{"formula": "(101) face of alpha-cristobalite SiO2 carrying 4.9 hydroxyls per square nanometre as single silanols", "case": "O atom (in C8H21HfN2O2; bonded to C and Hf) of the adsorbed product of the step O-Hf(NEtMe)3* + glycol → O-Hf(NEtMe)2(OCH2CH2OH)* + HNEtMe (earlier: Hf(NEtMe)4 binds at O-H and loses NEtMe as HNEtMe), surface coverage 0.61 nm⁻²", "xc": "HSE06 ΔSCF on r2SCAN+rVV10 geometries", "remark": "its lab check passed, but had no case like this; the product may have lower forms", "core-level O 1s binding energy (from the vacuum level of the adsorbate-free surface, calibrated to one measured line) [eV]": 536.93, "core-level O 1s binding-energy shift (relative to the substrate's own line) [eV]": -1.03}
{"formula": "a-InZnO (In:Zn = 1:1)", "case": "Zn atom (neighbours O at 1.97, 1.98, 2.04, 2.06 and 2.15 Å; nearest metal Zn at 2.81 Å; 3.72 Å from the defect) at interstitial H (charge 0; as H on metal; nearest metals Zn at 1.8 Å, Zn at 1.8 Å, In at 3.6 Å, In at 3.6 Å and Zn at 3.6 Å)", "xc": "LAK on r2SCAN geometries", "remark": "a learned potential made the glass; this form is never the stable one in HSE06", "net s spin on the atom (in its PAW sphere) [electrons]": -0.001, "net p spin on the atom (in its PAW sphere) [electrons]": 0.000, "net d spin on the atom (in its PAW sphere) [electrons]": 0.005}
{"formula": "product complex of the gas-phase protolysis Mo(CH2CHCH2)Cp(CO)2 + HI → Mo(CH2CHCH2)I(CO)2 + CpH", "case": "in the singlet electronic state", "xc": "ωB97X-D3(BJ)", "Mo-C distance (bond that the reaction breaks) [Å]": 2.25, "Mo-C Mayer bond order (bond that the reaction breaks)": 2.46, "H-I distance (bond that the reaction breaks) [Å]": 2.69, "H-I Mayer bond order (bond that the reaction breaks)": 0.00, "Mo-I distance (bond that the reaction forms) [Å]": 2.86, "Mo-I Mayer bond order (bond that the reaction forms)": 0.86}
{"formula": "amorphous In-Ga-Zn oxide (In:Ga:Zn = 5:1:3)", "case": "Zn atom (bonded to 4 O; 2.42 Å from the defect) at interstitial H (charge +1; as a hydroxyl; nearest metals Zn at 2.4 Å, In at 2.7 Å, In at 2.9 Å, In at 2.9 Å and In at 2.9 Å)", "xc": "DFT-r2SCAN", "remark": "such values missed their lab check; a learned potential made the glass; includes a lasting rearrangement of the glass", "quadrupole coupling C_Q of ⁶⁷Zn [MHz]": -16.6, "field-gradient asymmetry η": 0.83}
{"formula": "single Pt adatom on hydroxylated α-Al2O3(0001), with 15.3 bridging OH per nm²", "case": "unreacted adsorbed state", "xc": "HSE06+D3(BJ)//r2SCAN+rVV10", "remark": "the same calculation in r2SCAN+rVV10 missed its lab check", "binding energy against the free atom (positive if bound) [eV]": 1.79}
{"formula": "clean Ir(111)", "case": "reaction NMe2* → NMe* + CH3* (ligand's decomposition on a metal; following HNMe2 → NMe2* + H), 1.02 nm² supercell", "xc": "r2SCAN+rVV10", "N-C distance at the transition state (a bond that the reaction breaks) [Å]": 2.07, "lower bound on the transition state's imaginary frequency [cm-1]": 770}
{"formula": "OH- and NH-terminated β-Si3N4(0001) (6.0 OH/nm², 6.0 NH/nm²)", "case": "reaction Mo(CO)6 → Mo(CO)5* + CO, surface cell area 1.50 nm²", "xc": "HSE06-D3(BJ)//r2SCAN+rVV10", "remark": "not checked against measurements; the slab has a lower form", "reaction energy (from the separated reactants to the adsorbed products) [eV]": 0.38, "reaction energy (from the separated reactants to the separated products) [eV]": 0.47, "desorption energy of the gaseous product [eV]": 0.09}
{"formula": "bare W(110)", "case": "reaction HfCp(NMe2)3 → Hf(NMe2)3* + C5H5* (HfCp(NMe2)3 = (cyclopentadienyl)tris(dimethylamido)hafnium), 1.13 nm² cell", "xc": "RPBE//r2SCAN+rVV10", "remark": "r2SCAN+rVV10 missed its lab check on barriers; a higher saddle may lie on the way; crowded by its periodic images; the saddle may be that of another motion", "transition-state energy (relative to the separated reactants) [eV]": 0.91}
{"formula": "gaseous MnCp(CO)2(NH3)", "xc": "PBE0-D3(BJ)", "dipole moment [D]": 5.07, "HOMO energy [eV]": -5.55, "calculated HOMO-LUMO gap [eV]": 4.66, "zero-point energy [kJ/mol]": 374.0, "standard entropy at 298 K [J/(mol K)]": 430, "harmonic wavenumber of the strongest infrared band [cm-1]": 1993}
{"formula": "amorphous In-Zn oxide (In:Zn = 5:1)", "case": "O atom (bonded to 3 In and 1 Zn at 2.08 to 2.37 Å), defect-free, quenched sample 1", "xc": "HSE06 on r2SCAN geometries", "remark": "such values missed their lab check; a learned potential made the glass", "quadrupole coupling C_Q of ¹⁷O [MHz]": 1.27}
{"formula": "the reaction CH2NH2* → CHNH2* + H* on Si-terminated TaSi2(10-12)", "xc": "harmonic transition-state theory on optB88-vdW//rev-vdW-DF2", "remark": "the same calculation in rev-vdW-DF2 missed its lab check on barriers", "log10 of the forward rate constant in s⁻¹ (200 °C)": 0.2, "log10 of the forward rate constant in s⁻¹ (300 °C)": 2.5, "log10 of the forward rate constant in s⁻¹ (400 °C)": 4.0}
{"formula": "the first transition state in the aqueous cleavage of the Zr-N bond of Zr(OH)3-NH2 (a cluster model of the oxidised surface of a nitride of Zr) by F⁻", "case": "3 further explicit waters, etchant at 1 mol/L, a path on which the metal first binds the new group; at this point: Zr-F forms", "xc": "ωB97M-V/SMD//B3LYP-D4", "Zr-N Wiberg bond order (bond to the leaving group)": 0.30, "intrinsic atomic orbital charge on the central Zr [e]": 1.74, "intrinsic atomic orbital charge on the leaving N [e]": -0.81, "Zr-F Wiberg bond order (forming bond)": 0.06}
{"formula": "gas-phase reaction BH2(vinyl) → BH + C2H4", "xc": "transition-state theory on PBE0-D3(BJ)", "remark": "not checked against measurements; the saddle lies below the separated products", "log10 of the high-pressure rate constant in s⁻¹ (200 °C)": -27.2, "log10 of the high-pressure rate constant in s⁻¹ (300 °C)": -19.6, "log10 of the high-pressure rate constant in s⁻¹ (400 °C)": -14.2}
{"formula": "the reaction Rh(cod)(Cp)* + H* → Rh(cod)* + CpH* on Rh(111)", "case": "cod: 1,5-cyclooctadiene", "xc": "RPBE//rev-vdW-DF2", "remark": "the path may rise further; only an estimate, as no saddle converged", "activation barrier from the separately adsorbed reactants [eV]": 0.88}
{"formula": "gaseous Ta(NtBu)(NH2)3", "case": "name: triamido(tert-butylimido)tantalum", "xc": "ωB97X-D3(BJ)", "zero-point energy [eV]": 5.491}
{"formula": "scission of Si2Cl6* into SiCl2SiCl3* and Cl* on the (100) face of the δ phase of Ni2Si terminated by Ni (axes b < a < c)", "xc": "harmonic transition-state theory on r2SCAN+rVV10//rev-vdW-DF2", "remark": "the same calculation in rev-vdW-DF2 missed its lab check on barriers; a pose with a barely broken bond is lower; the saddle is mainly another motion than the bond's breaking", "log10 of the backward rate constant in s⁻¹ (300 °C, per site at unit coverages)": -5.4}
{"formula": "interstitial O in amorphous In-Ga-Zn oxide (In:Ga:Zn = 4:1:1)", "case": "at a site where it rests at charge 0 as a peroxide ion, with O bonded to In at 2.22 Å, In at 2.30 Å, In at 2.30 Å, and O bonded to In at 2.16 Å, In at 2.17 Å", "xc": "HISS", "remark": "a learned potential made the glass; not checked against measurements, and a related check on crystals missed; one site in one model; includes a lasting rearrangement of the glass", "transition level below conduction band (0/-2) [eV]": 1.12, "transition level above valence band (0/-2) [eV]": 1.86}
{"formula": "ZnGaInO4", "sg": "P2/m, monoclinic", "case": "oxygen–hafnium defect pair (O_i–Hf_In), Ga and Zn ordered in rows, charge 0, spin 1/2, on the In site with 6 O at a mean 2.19 Å, about Cs symmetry, nucleus: Ga with 5 O at 1.87 to 2.16 Å, 4.45 Å from the atom with the most spin, mean of 2 alike", "xc": "DFT-HSE06", "remark": "this charge is never the stable one; the isotropic part lacks core polarization", "isotropic ⁶⁹Ga hyperfine coupling a [MHz]": -1.98, "axial ⁶⁹Ga hyperfine coupling b (A∥ = a + 2b) [MHz]": 0.20}
{"formula": "the gas-phase dissociative ionization e⁻ + GaBr3(thf) → GaBr2(thf)⁺ + Br + 2 e⁻", "case": "thf: tetrahydrofuran", "xc": "ωB97M-V//ωB97X-D3(BJ)", "remark": "not checked against measurements", "thermochemical threshold energy at 0 K [eV]": 9.97}
{"formula": "an isolated pair of neutral Zr and Ag atoms", "case": "lowest electronic state found, spin-unrestricted", "xc": "scalar-relativistic CCSD(T)", "remark": "unlike r2SCAN's", "net number of unpaired spins (0.4 Å apart)": 1, "net number of unpaired spins (0.45 Å apart)": 3, "net number of unpaired spins (0.5 Å apart)": 5, "net number of unpaired spins (0.6 Å apart)": 3}
{"formula": "clean Cu(100)", "case": "ordered monolayer of the thiol C4H10S (R-SH → RS* + ½ H2, R = butyl), grafting density 3.94 molecules/nm², 1 per simulation cell", "xc": "rev-vdW-DF2", "remark": "this kind of calculation missed its lab check; without the metal adatoms that real thiolates bind; such tilts were far too large", "tilt of the tails from the surface normal [degrees]": 50}
{"formula": "wet chemical oxidation of the Si-Si bond in silicon (cluster model Si(OH)2F-SiH3) by aqueous HO2⁻", "case": "3 extra explicit H2O, [etchant] = 1 M, multistep oxidation pathway", "xc": "DLPNO-CCSD(T)/CBS//B3LYP-D4 plus ωB97M-V/SMD solvation", "remark": "this method missed its lab check", "Gibbs energy of the reactant complex relative to the separated reactants (25 °C) [kJ/mol]": -24.6, "Gibbs energy of the first transition state relative to the separated reactants (Si-O forms, 25 °C) [kJ/mol]": 4.9, "Gibbs energy of the intermediate relative to the separated reactants (adduct, 25 °C) [kJ/mol]": -27.1, "Gibbs energy of the second transition state relative to the separated reactants (Si-O forms, Si-Si breaks, O-O breaks and H transfer, 25 °C) [kJ/mol]": -1.5, "Gibbs energy of the product complex relative to the separated reactants (25 °C) [kJ/mol]": -575.9}
{"formula": "a-In–Ga–Zn–O with cation ratio In:Ga:Zn = 1:3:6", "case": "O atom (bonded to 1 Ga and 3 Zn; to 1 Ga and 4 Zn without the defect; 2.71 Å from the defect) at interstitial H (charge -1; as H on metal; nearest metals Zn at 1.6 Å, Zn at 1.7 Å, Ga at 2.3 Å, Zn at 2.9 Å and Zn at 3.0 Å)", "xc": "LAK on r2SCAN geometries", "remark": "such values missed their lab check; a learned potential made the glass; usually not the lowest form at this charge", "quadrupole coupling C_Q of ¹⁷O [MHz]": -3.24}
{"formula": "HfO2", "sg": "Pca2_1, orthorhombic", "case": "aluminum on the hafnium site (AlHf), charge +1, spin 1, about C1 symmetry, nucleus: O with 3 Hf at 2.04 to 2.12 Å, 2.65 Å from the atom with the most spin", "xc": "DFT-HSE06", "remark": "a lower, rearranged state exists; the electron may be partly the host's own", "isotropic ¹⁷O hyperfine coupling a [MHz]": -1.82, "axial ¹⁷O hyperfine coupling b (A∥ = a + 2b) [MHz]": -2.85, "quadrupole coupling eQVzz/h of ¹⁷O [MHz]": 1.18, "field-gradient asymmetry η": 0.60, "net spin on the atom (in its Voronoi cell) [electrons]": 0.029, "net s spin on the atom (in its PAW sphere) [electrons]": 0.001}
{"formula": "otherwise H-covered 4H-SiC(11-20)", "case": "reaction H2(g) + Cl* → H* + HCl(g) (exchange with a surface group; the two bonds swap partners) at a surface Si atom, neighbouring C capped by H, 1.07 nm² simulation cell", "xc": "r2SCAN+rVV10", "length of the new H-Si bond in the product [Å]": 1.49}
{"formula": "isolated neutral Si–K atom pair", "case": "collision treated classically, repulsive wall only, lowest state found, as a function of relative translational energy", "xc": "scalar-relativistic CCSD(T)", "remark": "not checked against measurements", "momentum-transfer cross section (at 100 eV) [Å²]": 3.41, "momentum-transfer cross section (at 300 eV) [Å²]": 1.83, "momentum-transfer cross section (at 1000 eV) [Å²]": 0.781, "momentum-transfer cross section (at 3000 eV) [Å²]": 0.334}
{"formula": "gaseous PtOBr2", "case": "name: dibromooxoplatinum", "xc": "ωB97X-D3(BJ)", "remark": "a ground state's spin is unsure", "Pt-O distance [Å]": 1.719, "Pt-Br distance (center to ligand) [Å]": 2.358, "Br-Pt-Br angle [degrees]": 146, "Br-Pt-O angle [degrees]": 107}
{"formula": "PCl3/Ge(100) adsorption system, bare p(2×2) substrate with buckled dimers", "case": "adsorbed as the whole molecule, 0.78 per square nanometre", "xc": "r2SCAN+rVV10", "remark": "at best metastable, as a reacted form is lower in r2SCAN+rVV10", "deformation energy of the surface [eV]": 0.07, "deformation energy of the adsorbate [eV]": 0.07, "interaction energy of the deformed adsorbate and surface [eV]": -1.09, "nonlocal dispersion term of the adsorption energy [eV]": -0.33, "zero-point energy change on adsorption [eV]": 0.03, "highest harmonic wavenumber of the adsorbate [cm-1]": 514}
{"formula": "single adatom of Cu on Mo(110) with one quarter of its top-layer sites taken by In", "xc": "DFT-PBEsol", "remark": "not checked against measurements; the added element's arrangement is assumed", "hopping diffusion barrier in the easiest direction [eV]": 0.745}
{"formula": "gas-phase dissociative electron attachment e⁻ + AlH(OMe)2 → Al(OMe)2⁻ + H", "xc": "PBE0-D3(BJ)//ωB97X-D3(BJ)", "remark": "not checked against measurements", "thermochemical threshold energy at 0 K [eV]": 2.05}
{"formula": "gaseous Hf(SiMe3)(OMe)3", "case": "name: trimethoxo(trimethylsilyl)hafnium", "xc": "ωB97M-V//ωB97X-D3(BJ)", "root-mean-square radius of the orbital emptied by vertical ionization [Å]": 1.9}
{"formula": "the Σ5 (210)[001] symmetric tilt grain boundary in CsCl-type RuAl", "xc": "PBEsol + Landauer transport", "remark": "the same calculation in r2SCAN missed its lab check on pure metals' clean boundaries", "specific resistance [fΩ m²]": 1.70, "mean electron reflection probability [%]": 69.5, "Landauer conductance per area [×10¹⁵ S/m²]": 0.4080}